First-principles data

compound & space group & case & theory & remark & total effective activation energy Q for diffusion by Lu_i at 300 °C, sum of interstitial formation and migration terms [eV] \\
\hline
Al2Lu & Fd-3m & 0.2 at.% excess Lu & PBEsol + dilute-defect thermodynamics & the same calculation in r2SCAN missed its lab check on diffusion in compounds; a lower path may exist & 4.85 \\